Calculated properties

KNa3FeH6 (R-3m)
functional: DFT (r2SCAN)
energy spacing of the two uppermost valence bands: 0.00 eV

SrSe<sub>2</sub> (No. 62)
functional: r²SCAN+rVV10
energy spacing of the two uppermost valence bands: 0.30 eV

CsRb(BF<sub>4</sub>)<sub>2</sub> (No. 166)
functional: DFT (r2SCAN)
energy spacing of the two uppermost valence bands: 0.00 eV

AsN<sub>4</sub>S<sub>4</sub>F<sub>5</sub> (No. 11)
functional: r²SCAN+rVV10
energy spacing of the two uppermost valence bands: 0.00 eV

KBiO<sub>2</sub> (No. 15)
functional: DFT (r2SCAN)
energy spacing of the two uppermost valence bands: 0.73 eV

alpha-BiB<sub>3</sub>O<sub>6</sub>
functional: DFT (r2SCAN)
energy spacing of the two uppermost valence bands: 0.35 eV

Rb<sub>2</sub>NaGaSb<sub>2</sub> (No. 72)
functional: r²SCAN+rVV10
energy spacing of the two uppermost valence bands: 0.06 eV

AgPH2S4 (P1)
functional: DFT (r2SCAN)
energy spacing of the two uppermost valence bands: 0.03 eV

C<sub>17</sub>H<sub>12</sub>O<sub>5</sub> (No. 4)
functional: r²SCAN+rVV10
energy spacing of the two uppermost valence bands: 0.00 eV

BeMoN<sub>2</sub> (No. 186)
functional: DFT (r2SCAN)
energy spacing of the two uppermost valence bands: 1.14 eV

C<sub>12</sub>H<sub>13</sub>NO<sub>5</sub> (No. 2)
functional: r²SCAN+rVV10
energy spacing of the two uppermost valence bands: 0.16 eV

Na<sub>3</sub>LiFeH<sub>6</sub> (No. 166)
functional: DFT (r2SCAN)
energy spacing of the two uppermost valence bands: 0.00 eV

LiAg<sub>3</sub>TiSe<sub>4</sub> (No. 215)
functional: r²SCAN+rVV10
energy spacing of the two uppermost valence bands: 0.00 eV

FrRb<sub>2</sub>Au<sub>3</sub>P<sub>2</sub> (No. 166)
functional: r²SCAN+rVV10
energy spacing of the two uppermost valence bands: 0.24 eV

Li2PaSbO6 (R-3)
functional: DFT (r2SCAN)
energy spacing of the two uppermost valence bands: 0.44 eV

Rb<sub>3</sub>HClF (No. 11)
functional: r²SCAN+rVV10
energy spacing of the two uppermost valence bands: 0.00 eV

CaTiF<sub>6</sub> (No. 225)
functional: DFT (r2SCAN)
energy spacing of the two uppermost valence bands: 0.00 eV

BaCaAsCl (No. 160)
functional: r²SCAN+rVV10
energy spacing of the two uppermost valence bands: 0.00 eV

BaEr2ZnO5 (Pnma)
functional: DFT (r2SCAN)
energy spacing of the two uppermost valence bands: 0.00 eV

PBr7 (Pnma)
functional: r²SCAN+rVV10
energy spacing of the two uppermost valence bands: 0.00 eV

C<sub>28</sub>H<sub>34</sub>N<sub>8</sub>O<sub>4</sub>Se<sub>2</sub> (No. 2)
functional: r²SCAN+rVV10
energy spacing of the two uppermost valence bands: 0.45 eV

CaBeSiO4 (Cm)
functional: DFT (r2SCAN)
energy spacing of the two uppermost valence bands: 0.70 eV

KCuTe (P63/mmc)
functional: r²SCAN+rVV10
energy spacing of the two uppermost valence bands: 0.00 eV

Y2Au5F21 (P2/c)
functional: DFT (r2SCAN)
energy spacing of the two uppermost valence bands: 0.00 eV

Rb<sub>2</sub>NaLaBr<sub>6</sub> (No. 14)
functional: r²SCAN+rVV10
energy spacing of the two uppermost valence bands: 0.00 eV

KLiTe (P4/nmm)
functional: r²SCAN+rVV10
energy spacing of the two uppermost valence bands: 0.00 eV

C<sub>10</sub>H<sub>12</sub>S<sub>4</sub> (No. 2)
functional: r²SCAN+rVV10
energy spacing of the two uppermost valence bands: 1.03 eV

InBO<sub>3</sub> (No. 62)
functional: DFT (r2SCAN)
energy spacing of the two uppermost valence bands: 0.00 eV

C13H12F2N2O4 (Pc)
functional: r²SCAN+rVV10
energy spacing of the two uppermost valence bands: 0.00 eV

BaAg<sub>2</sub>TiF<sub>8</sub> (No. 10)
functional: DFT (r2SCAN)
energy spacing of the two uppermost valence bands: 0.31 eV

C<sub>42</sub>H<sub>24</sub>N<sub>4</sub> (No. 2)
functional: r²SCAN+rVV10
energy spacing of the two uppermost valence bands: 0.51 eV

Zn<sub>3</sub>SnF<sub>8</sub> (No. 8)
functional: DFT (r2SCAN)
energy spacing of the two uppermost valence bands: 0.72 eV